With rVV10, we obtain for Pb6SSeTe4 [P3m1] (remark: without LO-TO splitting) a top zone-centre optical mode of 181 cm-1.
Calculations on La2NbAsO8 [I-4m2] (+2% biaxial strain in the (100) plane) with BEEF-vdW yield a volume of 16.7 Å^3/atom.